Calculated properties

1. Li₅Ge (space group R32): WC (remark: doubtful: it includes the strain energy of another functional's geometry) ΔHf -0.2 eV atom⁻¹
2. copper(I) telluride (space group P2₁/c): rVV10 ΔHf 0.1 eV atom⁻¹ [lab value: Cu2Te (phase not stated): formation enthalpy -10 kcal/mol (298 K)]